Simulation summary

r2SCAN run on Zr4CoZn (P4/mcc) (remark: elastically unstable) finished: density = 7.03 g/cm³